a single Co adatom on Cu(100) with Sb in a quarter of its top layer by r²SCAN+rVV10 (remark: the adatom is metastable, as it's lower once it enters or rearranges the surface; the added element's arrangement is assumed) -> energy change on exchange with a surface atom -1.211 eV
Ni/Pd(100) (single adatom) by DFT-PBEsol -> energy change on exchange with a surface atom 0.040 eV